Calculations on KAg2BS3 (space group P2/c) (gap: HSE06, wavelength: 589, thickness: 500) with r2SCAN+rVV10 with independent particles and HSE06's gap, at long wavelengths yield a long-wave refractive index by independent particles of 2.31 and a long-wave birefringence by independent particles of 0.150. Calculations on Cs2O (space group P21/c) (gap: HSE06, wavelength: 405, thickness: 500) with r2SCAN+rVV10 with independent particles and HSE06's gap, at long wavelengths yield a long-wave refractive index by independent particles of 2.02 and a long-wave birefringence by independent particles of 0.153. Calculations on Ca4BiBr5 (space group C2/m) (gap: HSE06, wavelength: 589, thickness: 500) with r2SCAN+rVV10 with independent particles and HSE06's gap, at long wavelengths yield a long-wave refractive index by independent particles of 2.07 and a long-wave birefringence by independent particles of 0.081. Calculations on ThTeI2 (space group C2/m) (gap: HSE06, wavelength: 589, thickness: 500) with r2SCAN+D4 with independent particles and HSE06's gap, at long wavelengths yield a long-wave refractive index by independent particles of 2.64 and a long-wave birefringence by independent particles of 0.311. Calculations on LiH6AsO6 (space group P3) (gap: HSE06, wavelength: 589, thickness: 500) with r2SCAN+rVV10 with independent particles and HSE06's gap, at long wavelengths yield a long-wave refractive index by independent particles of 1.65 and a long-wave birefringence by independent particles of 0.026. With r2SCAN+rVV10 with independent particles and G0W0's gap, at long wavelengths, we obtain for ordered Cs0.625Na0.375Br (space group Pmmm) (gap: G0W0, wavelength: 589, thickness: 500) a long-wave refractive index by independent particles of 1.59 and a long-wave birefringence by independent particles of 0.003.